DFT results

Compound; Symmetry; Functional; Remark; Orientationally averaged effective hole mass (harmonic average) [m_e]
K2TeCl6; Fm-3m; LDA; doubtful; 1.366